(Y, P) co-doped rutile TiO2 with 1 Y and 1 P on Ti sites in 8 formula units, most stable ordering identified (P1), optimized at zero stress, undistorted rutile axes labeled so that a ≤ b
functional: PBEsol on r2SCAN+rVV10 geometries
remark: not checked against measurements
mean Z*_aa(Y): 3.94 e
average Born effective charge of Y along the b axis: 3.96 e
mean Y Born charge Z* parallel to the c axis: 5.01 e
mean Z*_aa(Ti): 5.24 e
average Born effective charge of Ti along the b axis: 5.59 e
mean Ti Born charge Z* parallel to the c axis: 6.41 e

Y-doped CaTiO3 perovskite with 1 Y on Ti sites and 1 interstitial hydrogen per 8 f.u., lowest-energy configuration found, zero stress, space group P1, pseudocubic axes with a ≤ b ≤ c
functional: PBEsol on r2SCAN+rVV10 geometries
remark: not checked against measurements
mean Z*_aa(Y): 4.46 e
average Born effective charge of Y along the b axis: 4.70 e
mean Y Born charge Z* parallel to the c axis: 4.82 e
mean Z*_aa(O): -2.82 e
average Born effective charge of O along the b axis: -2.77 e
mean O Born charge Z* parallel to the c axis: -2.70 e